Compound, Symmetry, Case, Method, Result
InTi4SiC2, P-6m2, "Ge substituting for C (Ge_C), on 1 of 8 sublattice sites", DFT (r2SCAN), length of lattice vector a 3.147 Å; c lattice constant 13.51 Å; average of the 6 shortest interatomic distances from the doping site 2.351 Å; ΔV_atom/V_atom 3.907 %
Y5Au4Al, P4/mmm, -, DFT (r2SCAN), length of lattice vector a 3.593 Å; c lattice constant 17.95 Å; calculated density 9.023 g/cm^3; average nearest-neighbor distance 3.094 Å; shortest interatomic distance 3.070 Å